Formula; System; Method; Restoring force on Al at 6.36 fs [eV/Å]; Restoring force on Al at 13.4 fs [eV/Å]; Restoring force on Al at 21.08 fs [eV/Å]; Restoring force on Al at 34.41 fs [eV/Å]; Restoring force on Al at 50.57 fs [eV/Å]; Restoring force on Al at 68.32 fs [eV/Å]
pristine Al(110) after an uptake of 4.4 Cl atoms nm⁻²; recoil ejection of Al from the surface, 0 K, 0.90 nm² cell, one trajectory: Al kicked outward along the normal with 10.26 eV, 7 Al-Al and 2 Al-Cl bonds to the surface, 2.12 Å below the topmost atom; r2SCAN molecular dynamics; 3.56; 7.81; 5.63; 1.22; 0.25; 0.06